{"formula": "Au2AgCuIn2", "sg": "#115", "xc": "SevenNet-l3i5 (machine-learned potential)", "volume [Å³ per atom]": 22}